Calculated properties

Ga3Sb3N4As2 [Cm] by GGA-PBE → formation enthalpy 0.26 eV per atom
LaNaTi2O6 [P4/mmm] by MACE-MPA-0 (machine-learned potential) → formation enthalpy -3.19 eV per atom
Cd2SSe [R-3m] by GGA-PBEsol → formation enthalpy -0.49 eV per atom
rocksalt ScN by GGA-PBE → formation enthalpy -2.20 eV per atom; vs measured: formation enthalpy -1.48 eV/atom (298 K)
LaCuOS [P4/nmm] by r²SCAN → formation enthalpy -2.31 eV per atom
AgAlO3 [No. 221] by WC → formation enthalpy 0.03 eV per atom
Ga2Sc2YN5 [No. 166] by RPBE (remark: doubtful: it includes the strain energy of another functional's geometry) → formation enthalpy -0.85 eV per atom
HfNiGe [F-43m] by GGA-PBE → formation enthalpy -0.74 eV per atom
VWS3Se [No. 156] by GGA-PBE (remark: doubtful: it includes the strain energy of another functional's geometry) → formation enthalpy -0.75 eV per atom
PbV6Ge [No. 187] by GGA-PBEsol → formation enthalpy 0.01 eV per atom
2H-Si0.5Ge0.5 by rSCAN → formation enthalpy 0.04 eV per atom
LiAuTaI6 [R3] by rev-vdW-DF2 → formation enthalpy -0.74 eV per atom
InTaScC [No. 187], P-6m2 site ordering, fraction of unlike pairs = 0% by GGA-PBE → formation enthalpy -0.49 eV per atom
KTaF6 [P42/mcm] by SevenNet-l3i5 (machine-learned potential) → formation enthalpy -3.32 eV per atom
WTa [No. 74] by GGA-PBEsol (remark: doubtful: it includes the strain energy of another functional's geometry) → formation enthalpy -0.09 eV per atom
AgNiCo2 [No. 25] by GGA-PBEsol → formation enthalpy 0.31 eV per atom